ZrSnBr6 in C2/m, #12, atomically thin sheet, 1 layer; MGGAC; hole conductivity effective mass (directional harmonic mean) 0.313 m0
CuPd14Ta in P4/mmm, #123, neutral Cu(Pd) center (site 5 of 5), 32-atom cell; DFT (r2SCAN); average outward breathing displacement of the defect's nearest neighbours -0.034 Å; maximum host-atom displacement 0.121 Å
PdTlF3 in Pm-3m, #221, neutral V(Tl) center, 40-atom cell; r2SCAN+SOC; mean density of states in a window of roughly ±0.4 eV centred on E_F 0.273 states/eV per atom
La2BaS4 in I-42d, #122; DSH; calculated largest energy gap near the Fermi level 3.355 eV; calculated electronic gap between occupied and empty levels 3.355 eV
NiBa4 in Fdd2, #43, neutral H(i) center, 30-atom cell, Ni-rich; DFT (PBEsol); formation energy E_f -0.65 eV
CuZr4Sc in P4/mmm, #123, (101) surface, 12.3 Å film; vdW-DF3-opt1; vacuum work function 3.53 eV
stannite Cu2ZnGeS4 in I-42m, Ru substituting for Cu, 1 in 8; DFT (r2SCAN); cell parameter a 5.291 Å; c lattice constant 10.69 Å; average bond length at the dopant site (4 nearest neighbors) 2.348 Å; change in cell volume per atom 1.028 %
NiPtHf2Si2 in R3m, #160, (11-20) surface, 10.4 Å film; r2SCAN+rVV10; ionization potential (IP) 4.19 eV
InSnO4 in I-4m2, #119, Pb(Sn) center, 1 in 5; DFT (PBEsol); mean density of states in a window of roughly ±0.4 eV centred on E_F 1.097 states/eV per atom
NiCa2C2 in P-3m1, #164; DFT (r2SCAN); compression modulus 79 GPa
ordered In0.25Ga0.75P0.5As0.5 in Pmm2, #25, Sn(In) center (next to 2 As and 2 P), 1 in 4; WC; calculated largest energy gap near the Fermi level 0.505 eV; calculated electronic gap between occupied and empty levels 0.000 eV
TaPt8 in I4/mmm, (001) surface, 3.9 Å film; r2SCAN+SOC; mean density of states in a window of roughly ±0.2 eV centred on E_F 0.795 states/eV per atom